cesium dihydrogen phosphate (P2₁) by HSEsol -> calculated maximum gap around the Fermi energy 6.980 eV, calculated ε(lowest unoccupied) − ε(highest occupied) 6.980 eV